First-principles data

At the binary-encounter-Bethe (BEB) theory on G0W0 levels//ωB97X-D3(BJ) level, gaseous WO2F2 (name: difluorodioxotungsten) (remark: not checked against measurements) shows a total ionisation cross section σ$_{ion}$ for 200 eV electrons of 8.20 Å², a total ionisation cross section σ$_{ion}$ for 500 eV electrons of 5.32 Å² and a total ionisation cross section σ$_{ion}$ for 1000 eV electrons of 3.36 Å².
According to binary-encounter-Bethe (BEB) theory on G0W0 levels//ωB97X-D3(BJ), gaseous SbO2F (name: fluorodioxoantimony) (remark: not checked against measurements) has a total ionisation cross section σ$_{ion}$ for 200 eV electrons of 6.72 Å², a total ionisation cross section σ$_{ion}$ for 500 eV electrons of 4.20 Å² and a total ionisation cross section σ$_{ion}$ for 1000 eV electrons of 2.61 Å².